{"compound": "Mg2Ta2Sc", "space_group": "I4/mmm", "method": "DFT-PBEsol", "bulk modulus K [GPa]": 83}
{"compound": "Cu1 Nb7", "space_group": "I4/mmm", "method": "DFT (r2SCAN)", "density [g/cm³]": 8.547, "average nearest-neighbor distance ⟨dNN⟩ [angstrom]": 2.806, "a-axis lattice constant [angstrom]": 4.598, "cell parameter along the c axis [angstrom]": 13.12, "⟨dNN⟩ (Cu site, 8-fold coordination) [angstrom]": 2.815}
{"compound": "Mg1 S2 Sc2 Se2", "space_group": "C2", "method": "hybrid DFT (HSE06)", "atomic volume [A^3/atom]": 28.0}
{"compound": "CdGaPSe", "space_group": "R3m", "method": "hybrid DFT (HSE06)", "remark": "doubtful: it includes the strain energy of another functional's geometry", "ΔHf [eV/atom]": -0.54}
{"compound": "Ge2 Se6 Te1", "space_group": "P-31m", "method": "BEEF-vdW", "atomic volume [A^3/atom]": 27.9}
{"compound": "Al1 Ti5", "space_group": "Cmmm", "system": "-0.8% biaxial strain parallel to (001)", "method": "EAM (force field)", "E_strained − E_unstrained [meV/atom]": 0.980, "mean in-plane stress (negative in compression) [GPa]": -1.161}
{"compound": "Al2 Ni1 Pt4 Si3", "space_group": "Amm2", "method": "DFT-PBEsol", "atomic volume [A^3/atom]": 13.7}
{"compound": "Ba1 Ni4 O7", "space_group": "P6_3/m", "system": "lattice parameters set to BaFe4O7 values", "method": "DFT-PBEsol", "net magnetization [Bohr magnetons per atom]": 0.33}
{"compound": "Bi4 Ga5 In1 P2", "space_group": "P3m1", "method": "N12", "atomic volume [A^3/atom]": 28.7}
{"compound": "manganese hexafluorotitanate", "space_group": "P-1", "system": "-2% biaxial strain parallel to (010)", "method": "HSE12s", "remark": "doubtful", "hole conductivity effective mass (directional harmonic mean) [m₀]": 1.955}
{"compound": "As2 Nb3 P2 Ta1", "space_group": "C2", "system": "+1.5% biaxial strain parallel to (001)", "method": "DFT (r2SCAN)", "computed bandgap energy [eV]": 0.00}
{"compound": "TiAgSi2", "space_group": "P4/nmm", "method": "DFT-PBEsol", "atomic volume [A^3/atom]": 14.9}
{"compound": "Pb1 S1 Se1 Sn1", "space_group": "Pmm2", "method": "TASK", "remark": "doubtful", "hole conductivity effective mass (directional harmonic mean) [m₀]": 0.402}
{"compound": "F2 Ga1 H4 La1", "space_group": "I4/mmm", "system": "lattice parameters set to LuGaH4F2 values", "method": "EV93", "hole conductivity effective mass (directional harmonic mean) [m₀]": 0.532}
{"compound": "Pt1 Te5", "space_group": "Cmmm", "method": "DFT-PBEsol", "a-axis lattice constant [angstrom]": 4.013, "lattice parameter b [angstrom]": 14.41, "cell parameter along the c axis [angstrom]": 5.945, "density [g/cm³]": 8.048, "average nearest-neighbor distance ⟨dNN⟩ [angstrom]": 2.835}
{"compound": "O7 Sn2 Ta2", "space_group": "C2/m", "method": "hybrid DFT (HSE06)", "computed bandgap energy [eV]": 2.64}
{"compound": "CeSc2In3", "space_group": "P4/mmm", "system": "on the lattice of CeY2In3", "method": "DFT (LDA)", "density of states within about 0.2 eV of the Fermi energy [states/eV per atom]": 1.946, "DOS spin polarization near EF [%]": 47.35, "maximum local spin moment [μB]": 0.684}
{"compound": "pyrite-type SiN2", "method": "DFT (LDA)", "remark": "doubtful", "effective mass of electrons [m₀]": 0.55}
{"compound": "Fe5 Mn2 Pd1", "space_group": "P4mm", "method": "hybrid DFT (HSE06)", "net magnetization [Bohr magnetons per atom]": 2.71}
{"compound": "F6 In2 Mo1 Na1", "space_group": "Fm-3m", "method": "PBEsol+DMFT", "maximum long-time d-shell magnetic moment in the paramagnetic phase [μB]": 2.858, "largest equal-time local magnetic moment of any d shell [μB]": 2.954}
{"compound": "Ni2 Y2 Zn1", "space_group": "Immm", "system": "shear strain of +2.25% between the [100] and [010] directions", "method": "DFT-PBEsol", "density of states within about 0.2 eV of the Fermi energy [states/eV per atom]": 0.684, "E_strained − E_unstrained [meV/atom]": 1.497, "tangential stress [GPa]": 1.182}
{"compound": "Mg1 Pb3 Sr2", "space_group": "Cm", "method": "DFT-PBEsol", "atomic volume [A^3/atom]": 31.5}
{"compound": "Al1 Co12 Mo2 W1", "space_group": "P-6m2", "method": "PET-OMat-S (machine-learned potential)", "bulk modulus K [GPa]": 210}
{"compound": "Br5 Rb2 V1", "space_group": "I4mm", "system": "under uniaxial strain of -2.4% in the [001] direction", "method": "SevenNet-l3i5 (machine-learned potential)", "atomic volume [A^3/atom]": 38.0}